* metathesis reaction In(CH3)3 + SiH(CH3)3 → InH(CH3)2 + Si(CH3)4 in the gas phase: ωB97X-D3(BJ) In-H distance (new bond, first product) 1.74 angstrom, BO_Mayer(In–H) of the new bond in product 1 0.93, charge on In in the first product from Hirshfeld population analysis 0.55 e, newly formed Si–C bond distance in product 2 1.88 angstrom, Mayer bond order (MBO) of the newly formed Si–C bond in the second product 1.12, Hirshfeld partial charge q(Si) in the second product 0.39 e
* amorphous Al2O3 film surface with an areal OH density of 7.2/nm², reaction O-H* + GeCl4 → O-GeCl3* + HCl, slab cell with a surface area of 1.11 nm²: HSE06-D3(BJ)//r2SCAN+rVV10 (remark: not checked against measurements; one patch of a glass that a learned potential made; the slab has a lower form) energy change of reaction from isolated reactants to adsorbed products -0.86 eV, ΔE, separated reactants → separated products -0.43 eV, ΔE_des (gaseous product) 0.43 eV
* surface reaction CH3NHCH2_ads → CH3NHCH_ads + H_ads on single-crystal Co(0001): harmonic transition-state theory on r2SCAN+rVV10//rev-vdW-DF2 (remark: the same calculation in rev-vdW-DF2 missed its lab check on barriers) lg(k_fwd/s⁻¹) at 200 °C 7.8, lg(k_fwd/s⁻¹) at 300 °C 8.8, lg(k_fwd/s⁻¹) at 400 °C 9.4, log10 of the reverse rate constant in s⁻¹ at 300 °C, per site at unit coverages 7.4
* the gas-phase reaction [GaH2(SMe)]2 → 2 GaH2(SMe): ωB97M(2)//PBE0-D3(BJ) (remark: not checked against measurements) reaction enthalpy for dissociation at 298 K 146.5 kJ mol⁻¹
* Mg and Ti co-doped wurtzite AlN (4.17% and 4.17% of cation sites, respectively), stress-free, Al44Mg2Ti2N48 SQS supercell, one configuration: r2SCAN+rVV10 density 3.294 g/cm^3, effective frequency of polar phonons polarized perpendicular to c 666 cm-1, effective polar phonon frequency (∥ c) 603 cm-1
* In dangling-bond defect (two In–As back bonds, one In–O) in the interfacial region of HfO2 on In-terminated InAs(001), 0.3 Å into the InAs from interface 1, the upper cation-terminated (001) face of InAs against HfO2, total charge +1, reaction: In-H + H on an anion → bare In + H2: HISS + transition-state theory with a kT/h prefactor (remark: one path at one site in one model; the atom ends bonded to another, not bare; an end point may not be fully relaxed; not checked against measurements) base-10 logarithm of the reverse rate constant (s⁻¹) including zero-point energy at 125 °C 10.7, base-10 logarithm of the reverse rate constant (s⁻¹) including zero-point energy at 400 °C 11.9
* zincite (zinc monoxide), defect pair of O-site N and an O vacancy, ground-state configuration in each charge state: HSE06 (remark: not checked against measurements) P_min (q = -1, E_F at VBM), lowest principal value of the elastic dipole tensor P_ij (P > 0 for expansion) -6.8 eV, intermediate principal double-force moment of the defect (elastic dipole, positive = expansive), charge -1, Fermi level at the top of the valence band -6.2 eV, P_1 in the -1 charge state for E_F = E_v (elastic dipole principal values ordered P_1 ≥ P_2 ≥ P_3, positive for dilatation of the crystal) -4.2 eV
* gas-phase electron-impact dissociative ionization e + Ir(CO)2(NO) → Ir(CO)(NO)⁺ + CO + 2e: ωB97M-V//ωB97X-D3(BJ) (remark: not checked against measurements) thermochemical threshold E_th(0 K) 10.00 eV
* hydroxylated m-HfO2(-111) (2.3 terminal OH nm⁻², 2.3 bridging OH nm⁻²), reaction O-H* + Hf(NEtMe)4 → O-Hf(NEtMe)3* + HNEtMe (first ligand exchange), lateral cell area of 1.31 nm²: RPBE//r2SCAN+rVV10 (remark: not checked against measurements; includes a rearrangement after desorption) desorption energy of the volatile product -1.42 eV
* vacancy left by removing one Ca atom from the Ca/Si-terminated (001) surface of CrB-type CaSi, ideal bulk-truncated surface: RPBE + transition-state theory with r2SCAN vibrations (remark: the same calculation in r2SCAN missed its lab check on pure metals' adatoms; its lowest form is Si vacancy plus Si on Ca's site; a lower path may exist; may not be converged with the cell's size; this ideal face wouldn't be stable in equilibrium) common logarithm of the surface mass-transport product δD (cm³/s) across [100] in stoichiometric material at 100 °C -50.1, common logarithm of the surface mass-transport product δD (cm³/s) across [100] in stoichiometric material at 300 °C -35.6, common logarithm of the surface mass-transport product δD (cm³/s) across [100] in stoichiometric material at 400 °C -31.6
* the reaction CH3CHCH2* → CH3CHCH* + H* on Co/Si-terminated CoSi2(110): harmonic transition-state theory on optB88-vdW//rev-vdW-DF2 (remark: the same calculation in rev-vdW-DF2 missed its lab check on barriers; the barrier may be too low, as DFT didn't follow the whole path) lg(k_fwd/s⁻¹) at 200 °C 2.9, lg(k_fwd/s⁻¹) at 300 °C 4.6, lg(k_fwd/s⁻¹) at 400 °C 5.9, log10 of the reverse rate constant in s⁻¹ at 300 °C, per site at unit coverages 6.3, log10 of the reaction probability per gas-surface collision at 300 °C -1.1
* amorphous Si3N4 slab bearing 4.3 NH2 and 4.3 NH per square nanometer of surface, band of the bend of NH bonded to two Si (the highest in wavenumber of 3 such; one mode per cell), A_cell = 1.2 nm²: r2SCAN+rVV10 (remark: such values missed their lab check in r2SCAN+rVV10; one small patch, and a learned potential made the glass) band position (harmonic approximation) 1186 cm-1